- Al2 As3 B1 [I-4m2, tetragonal], -0.75% (001) biaxial strain: r2SCAN+D3(BJ) calculated Eg^dir 1.207 eV
- Ge1 Hf1 O8 Si2 [Cmm2, orthorhombic], at 4.5 gigapascals: DD-r2SCANH calculated Eg^dir 6.062 eV
- ordered Hf0.5Ti0.5SnC2 [P3m1, trigonal], -1% (11-20) biaxial strain: DFT (LDA) calculated Eg^dir 1.116 eV
- At3 Ca1 Rb1 [P63/mmc, hexagonal]: DD-r2SCANH calculated Eg^dir 4.493 eV